Calculated properties

Crystal, System, Method, Remark, Result
"hydroxylated m-HfO2(-111) surface (OH coverage: 2.3 nm⁻² terminal, 2.3 nm⁻² bridging)", "band of the antisymmetric Hf-O stretch of O bonded to four Hf (mixed with the skeletal bend at Hf bonded to two Cl and three O; skeletal bend at Hf bonded to six O; one mode per cell) at the reacting site before the step (O)2HfCl2* + H2O → (O)2HfCl(OH)* + HCl (earlier: HfCl4 binds at O-H and loses Cl as HCl, then the grafted group loses Cl as HCl to another O-H), 1.3 nm² cell", r²SCAN+rVV10, "such values missed their lab check in r2SCAN+rVV10; less sure, as it couples to atoms that were held", wave number (harmonic) 564 cm^-1; harmonic wavenumber with deuterium substituted for hydrogen 564 cm^-1
gaseous HfCl(OH), name: chloro(hydroxo)hafnium, ωB97M-V//ωB97X-D3(BJ), the spin-orbit correction may lower a closed shell slightly too much, Hf 6s character of the orbital vacated on vertical ionization 65 %; Hf 5d character of the orbital vacated on vertical ionization 30 %; root-mean-square radius of the orbital emptied on vertical ionisation 1.8 Å
"HfO2 in the polar orthorhombic Pca2_1 structure with Y replacing 12.5% and Si replacing 6.25% of the cations, charge-balanced by vacancies on 3.12% of the O sites", "stress-free, one quasi-random Hf26Y4Si2O62 cell, lowest unconstrained path found for polarization reversal in 32 formula units", PBEsol, not checked against measurements; the polar phase is strongly distorted, ferroelectric switching barrier 96.8 meV per formula unit
"Si(110), with one H on each top Si atom, then modified (added H: 4.8 per nm²)", "recoil ejection of SiH3 from the surface, kick along the outward normal to the group SiH3 as a whole, which has 1 Si-Si bond to the surface and whose Si lies 0.97 Å below the highest atom, 1.25 nm² cell at 0 K, one trajectory after a recoil of 4.104 eV", r²SCAN molecular dynamics, -, SiH3 displacement along the outward normal at t = 11.73 fs 0.57 Å; SiH3 displacement along the outward normal at t = 21.92 fs 1.01 Å; SiH3 displacement along the outward normal at t = 37.24 fs 1.55 Å; SiH3 displacement along the outward normal at t = 55.31 fs 2.03 Å; SiH3 displacement along the outward normal at t = 79.51 fs 2.50 Å
Ga⁻ production from gas-phase GaI by electron attachment with I atom loss, -, ωB97M-V//ωB97X-D3(BJ), not checked against measurements; an atom's spin-orbit lowering may be too small, thermochemical threshold at 0 K 3.17 eV
"Mo(110)-(2×1)-O (θ = 1/2, 3-fold hollow sites)", "Hf atom (bonded to 4 O, and to 2 O of the surface) of intact adsorbed Hf(OMe)4, coverage 0.89 per nm²", PBEsol ΔSCF on r²SCAN+rVV10 geometries, not checked against measurements; less sure for a transition metal in a compound, "core-level Hf 4f7/2 binding-energy shift (relative to Hf bonded to 4 O in gaseous Hf(OMe)4, after adding the adsorbate-free surface's work function) -0.13 eV"
amorphous HfF4, "ligand transfer F* + Hhfac → hfac* + HF, which hands hfac to a top Hf atom (originally bonded to 6 F), 1.39 nm² cell", HSE06-D3(BJ)//r²SCAN+rVV10, not checked against measurements; one site of one small amorphous model, "binding energy of the reactant on the surface before reaction (negative if bound) -1.26 eV; energy change from the separated reactants to the products as adsorbed, desorption not included 0.18 eV; E_rxn for the most stable form of the surface found, isolated reactants to isolated products -0.61 eV"
a Si dangling bond (backed by three O) near the interface of SiO2 on Si(111), "4.8 Å into the amorphous SiO2 from interface 2, Fermi level at the VBM of Si, against H2 molecules", HISS, one site in one model; not checked against measurements, "E_f from the H-passivated site, q = +1 1.92 eV; E_f from the H-passivated site, q = 0 2.07 eV; E_f from the H-passivated site, q = -1 4.43 eV"